Computed values

With TASK on r²SCAN+rVV10 geometries, we obtain for an MFM capacitor at V = 0 (film: Pca21 Hf₀.₅Zr₀.₅O₂ (001), both electrodes: Mo (110)) (8 cation planes thick, ordered alloy, bcc Mo strained to fit the film, abrupt single-domain model, polarization counted from cubic fluorite, with 1 O added for each outermost cation at its top interface) (remark: not checked against measurements) a difference in average electron barrier height of the two interfaces (polarization up minus down) of -0.15 eV.